underdense amorphous InGaZnO4 of density 4.75 g/cm³, O atom (bonded to 1 In, 1 Ga and 1 Zn; 3.03 Å from the defect) at an O vacancy (charge 0; the missing O was bonded to 1 In and 2 Ga; nearest metals Ga at 1.5 Å, In at 1.9 Å, Ga at 2.7 Å, Zn at 3.2 Å and Zn at 3.3 Å) by LAK on r2SCAN geometries (remark: such values missed their lab check; a learned potential made the glass) -> C_Q(¹⁷O) 4.92 MHz